GaScO3 (space group #155)
functional: DFT-LDA
remark: doubtful: it includes the strain energy of another functional's geometry
formation energy: -2.98 eV/atom

PtHfSe2Te2, 2D form
functional: HSE06@PBE
remark: doubtful
electron affinity: 4.46 eV

Ti2ZrN3 (space group #164), external pressure of 5 GPa
functional: DFT (PBEsol)
lattice constant a: 3.042 Å
lattice constant c: 7.453 Å
density: 6.366 g/cm³
mean distance to the nearest neighbour: 2.132 Å
shortest distance from Zr to its first shell of neighbours: 2.229 Å
longest distance from Zr to its first shell of neighbours: 2.229 Å

Zn2MnTe3 (space group #8)
functional: PET-OMat-S (machine-learned potential)
bulk modulus: 41 GPa

CuLa2S4 (space group #139)
functional: PBE+D3(BJ)
formation energy: -1.70 eV/atom

Co4GeSi3 (space group #146)
functional: DFT-LDA
volume: 10.7 Å³/atom

CdCl2-type NiCl2, under biaxial strain of -1% in the (0001) plane
functional: HSE06 hybrid DFT
largest spin moment on one atom: 1.629 μB
expt.: unstrained NiCl2 (CdCl2 type, R-3m): ordered moment 2.11 μB (for Ni)

YInN2 (space group P3m1)
functional: DFT-LDA
remark: doubtful
hole mass (harmonic mean over directions): 2.296 m_e